## Bi substituting for Al at the Σ5 (210)[001] symmetric tilt grain boundary in fcc Al, one Bi atom per 0.18 nm² of boundary, pulled along its normal at 0 K with the lateral lattice held, 32-site bicrystal 4.0 Å across at its narrowest with boundaries 15 Å apart, strain counted from the clean bicrystal's length, tension positive
r²SCAN results
normal stress (at 21% strain): 4.0 GPa

## substitutional Ag at the Σ5(310)[001] symmetric tilt grain boundary in fcc Cu, 40-site bicrystal, 3.6 Å wide at its narrowest, GBs every 12 Å, one Ag atom per 0.20 nm² of GB, strained along the GB normal at 0 K with lateral lattice constants fixed, ε = 0 at the pristine bicrystal length, positive = tensile
GGA-PBEsol results
remark: not fully relaxed
normal stress (at 19.5% strain): 12.5 GPa
normal stress (at 21% strain): 10.5 GPa

## Σ5 (210)[001] symmetric tilt grain boundary in L12 Al3Sc, loaded normal to the GB at 0 K, lateral dimensions fixed, 56-site bicrystal, minimum width 4.1 Å, GB spacing 13 Å, 450 eV cutoff, strain relative to the clean bicrystal length, tension positive
RPBE results
remark: not fully relaxed
normal stress (at 18% strain): 7.5 GPa

## interstitial C at the Σ5 (310)[001] symmetric tilt grain boundary in bcc Mo, one C atom per 0.31 nm² of boundary, pulled along its normal at 0 K with the lateral lattice held, 52-site bicrystal 5.2 Å across at its narrowest with boundaries 13 Å apart, strain counted from the clean bicrystal's length, tension positive
r²SCAN results
remark: not fully relaxed
normal stress (at 15% strain): 22.9 GPa

## interstitial B at the Σ9 (221)[1-10] symmetric tilt grain boundary in CsCl-type NiAl, 56-site bicrystal, 4.0 Å wide at its narrowest, GBs every 14 Å, one B atom per 0.25 nm² of GB, strained along the GB normal at 0 K with lateral lattice constants fixed, ε = 0 at the pristine bicrystal length, positive = tensile
r²SCAN results
remark: a lower structure of the boundary may exist; a rearranged structure's, as it has already given way in part
normal stress (at 18% strain): 15.8 GPa
normal stress (at 21% strain): 18.0 GPa
normal stress (at 24% strain): 18.6 GPa
normal stress (at 24.75% strain): 17.9 GPa
normal stress (at 25.5% strain): 17.9 GPa